tetragonal germania, (001) biaxial strain, ε∥ = +2.25%, ε⊥ = 0 | HSE06 | computed lowest direct band-gap energy E_dir: 2.323 eV; vs measured: unstrained GeO2 (rutile, P42/mnm): optical gap 5.35 eV (direct-allowed transition)
Al₂GaAs₃ (I4̄m2), uniaxial strain ε = +2% along [001] | GW (G0W0 from PBE) | computed lowest direct band-gap energy E_dir: 2.123 eV